Simulation summary

Within RPBE ΔSCF on r2SCAN+rVV10 geometries, an O atom (in C8H10ORu; bonded to C, and to Ru of the surface) of reacted RuCpEt(CO)2 (split into C8H10ORu (on Ru) and CO (on Ru)) on bare Ru(0001) (coverage 0.99 per nm²) (remark: not checked against measurements; other products may be lower) is found to have a core-level O 1s binding-energy shift (relative to O bonded to C in gaseous RuCpEt(CO)2, after adding the adsorbate-free surface's work function) of -2.41 eV. oxygen interstitial (O_i) in low-density amorphous InGaZnO$_4$, density 5.53 g/cc (at a site where it rests at charge 0 as a peroxide ion, with O bonded to In at 2.29 Å, In at 2.29 Å, and O bonded to In at 2.12 Å, In at 2.22 Å, In at 2.31 Å, Fermi level at the conduction band minimum, against ½O2) was studied in HSE06 (remark: a learned potential made the glass; not checked against measurements, and a related check on crystals missed; one site in one model), where its formation energy in charge state 0 equals 1.26 eV and its formation energy in charge state -2 equals -1.17 eV. Interstitial As in rhombohedral YOF in R-3m was studied in DD-RSH-CAM (remark: a lower state may be missing; the guest may have taken a host atom's site; the host's gap may be too wide; this method missed its lab check), where its (3+/+) level relative to the valence band maximum equals 4.84 eV, its (3+/+) level's depth below the conduction band minimum equals 3.69 eV, its (-/3-) level relative to the valence band maximum equals 5.57 eV and its (-/3-) level's depth below the conduction band minimum equals 2.96 eV. gaseous Se(iPr)2 (name: diisopropylselenium) was studied in binary-encounter-Bethe (BEB) theory on Hartree-Fock orbitals with an ωB97M-V threshold (remark: not checked against measurements), where its total electron impact ionisation cross-section at 8 eV equals 0.0237 Å², its total electron impact ionisation cross-section at 10 eV equals 0.679 Å², its total electron impact ionisation cross-section at 12 eV equals 1.52 Å², its total electron impact ionisation cross-section at 15 eV equals 3.38 Å², its total electron impact ionisation cross-section at 20 eV equals 7.88 Å² and its total electron impact ionisation cross-section at 30 eV equals 14.4 Å².